Calculated properties

PbTa2O2F8 (P-1) by HSE06 -> calculated VBM–CBM gap 6.06 eV